Calculated properties

Calculations on SnGeSi₆O₁₆ [C2/m] with revPBE (remark: doubtful: it includes the strain energy of another functional's geometry) yield a ΔE_mix vs. C2/m GeSi₃O₈ and C2/m SnSi₃O₈ of 11.66 meV/atom.